Computed values

rev-vdW-DF2 run on HCOOH adsorbed on Ru(0001) precovered with 2,4-dimethylpentadienyl at 1.3 per nm², 1.59 nm² cell, dmpd: 2,4-dimethylpentadienyl (remark: this method missed its lab check on clean surfaces; the clean surface's cell may differ in width) finished: ΔΔE_ads vs. clean surface (positive = weaker binding) = 0.05 eV
rev-vdW-DF2 run on C6H6(ads) on O-precovered Mo(321) with an O areal density of 16.2 × 10^14 cm⁻², lateral cell area: 1.11 nm² (remark: this method missed its lab check on clean surfaces; it binds differently on the clean surface) finished: ΔΔE_ads vs. clean surface (positive = weaker binding) = 1.84 eV